compound & symmetry & functional & result \\
\hline
TaN$_2$ & Pcca, orthorhombic & r2SCAN meta-GGA & heat of formation -0.26 eV atom⁻¹ \\
Mn$_4$WNb & P6$_3$mc, hexagonal & r2SCAN meta-GGA & heat of formation 0.03 eV atom⁻¹ \\
HfAsN3 & Pmn21 & r2SCAN meta-GGA & heat of formation -0.49 eV atom⁻¹ \\
FeMn$_2$V$_3$ & Cmmm, orthorhombic & r2SCAN meta-GGA & theoretical energy gap 0.00 eV \\
Mn$_3$SrO$_4$ & Cc, monoclinic & r2SCAN+U & shear modulus μ 20 GPa; Young's modulus 55 GPa \\
Al$_2$Ga$_3$Fe$_6$Nb & P2/m, monoclinic & r2SCAN meta-GGA & incompressibility 133 GPa \\
MoGe$_3$P$_5$ & P6$_3$/mmc, hexagonal & r2SCAN meta-GGA & density 4.18 g/cm^3; E$_{compound}$ − E$_{competing}$ phases 61 meV atom⁻¹; cohesive energy per atom 3.96 eV atom⁻¹ \\
AgBaAs(11$\bar{2}$4) surface & P6$_3$/mmc, hexagonal & r2SCAN meta-GGA & surface energy per unit area 0.67 J m⁻² \\